{"formula": "a-InGaZnO4 (cooling rate 270 K/ps)", "case": "O atom (bonded to 2 In and 1 Ga; 2.75 Å from the defect) at interstitial H (charge -1; as H on metal; nearest metals Ga at 1.7 Å, In at 2.0 Å, In at 2.7 Å, Ga at 3.1 Å and Ga at 3.1 Å)", "xc": "DFT-r2SCAN", "remark": "such values missed their lab check; a learned potential made the glass; usually not the lowest form at this charge", "quadrupole coupling C_Q of ¹⁷O [MHz]": 4.89, "field-gradient asymmetry η": 0.59}